Q: What does PBEsol+D3(BJ) give for intermetallic LaCuAuSn2 in I-4m2?
A: The ΔHf is -0.6 eV atom⁻¹.

Task: estimate the PBEsol result for A15 Ta3Au.
Answer: mean density of states in a window of roughly ±0.2 eV centred on EF 1.466 states/eV per atom

Task: estimate the DD-RSH-CAM result for O3-NaScO2 in R-3m.
Answer: photon energy at which the absorption coefficient reaches 10 μm⁻¹ 8.352 eV, R(589 nm) 7.288 %, refractive index at 589 nm 1.740, Im(ñ) at 589 nm 0.000, refractive index at 193 nm 1.962 and Im(ñ) at 193 nm 0.000

Task: estimate the HSE06 result for CaRhIn in Pnma.
Answer: ΔHf -0.6 eV atom⁻¹

Task: estimate the BLYP result for intermetallic Mo2IrCo in P4/mmm.
Answer: mean density of states in a window of roughly ±0.2 eV centred on EF 0.599 states/eV per atom and average Fermi velocity 5.678 10⁵ m/s

Q: What does PET-OMat-S (machine-learned potential) give for potassium chromium fluoride (KCr2F7) in Cmmm (remark: not the ground state)?
A: The wavenumber of the lowest-lying optical phonon at the Brillouin zone centre (negative if imaginary) is -176.4 cm-1.

Task: estimate the OFR2 result for VPtS2Se2 in Pm (on the lattice of TaPtS2Se2).
Answer: maximum site-projected spin moment 1.185 μB

Q: What does PET-OMat-S+D3(BJ) (machine-learned potential) give for Li4NCl in R-3m (+3% biaxial strain in the (10-10) plane)?
A: The strain-induced change in total energy is 6.362 meV atom⁻¹ and the mean in-plane normal stress in the tension-positive convention is 2.767 GPa.

Q: What does r2SCAN give for intermetallic Ti5Co3 in P4/mmm (at 6 GPa)?
A: The mean density of states in a window of roughly ±0.2 eV centred on EF is 0.683 states/eV per atom, the spin polarization around the Fermi energy is 19.38 % and the maximum site-projected spin moment is 1.251 μB.

Task: estimate the WC result for Cd4Hg2SeTe5 in Cm (at 3 GPa).
Answer: theoretical energy gap 0.3 eV

Task: estimate the LDA result for TaPt2Se3Te3 in Cm (at 2 GPa).
Answer: mean density of states in a window of roughly ±0.2 eV centred on EF 0.507 states/eV per atom

Q: What does PBEsol give for intermetallic Fe4Pd3Ni in I4/mmm (+1.6% biaxial strain in the (001) plane, other dimensions held)?
A: The mean distance to the closest neighbouring atom is 2.613 Å, the shortest Pd–X distance (X in the first shell) is 2.598 Å and the longest Pd–neighbour distance in the first coordination sphere is 2.668 Å.

Task: estimate the rev-vdW-DF2 result for NbW3S7Se in P3m1 (at 2 GPa).
Answer: unit-cell edge length a 3.201 Å, unit-cell parameter c 24.20 Å, density 7.330 g cm⁻³, mean distance to the closest neighbouring atom 2.434 Å, shortest Nb–X distance (X in the first shell) 2.433 Å and longest Nb–neighbour distance in the first coordination sphere 2.571 Å

Task: estimate the PBEsol result for intermetallic CrAl3 in I4/mmm (-2% uniaxial strain along [001]) (remark: not the ground state).
Answer: net spin moment 0.5 μB per atom

Q: What does GFN1-xTB (tight binding) give for intermetallic Pt7Pd in Fm-3m (+1.5% biaxial strain in the (001) plane)?
A: The volume per atom is 17 Å³/atom.

Q: What does PBEsol give for lead mercury telluride (Pb2Hg3Te5) in I-4m2 (remark: doubtful: the gap is so narrow that the bands may be inverted)?
A: The me* is 0.45 m0.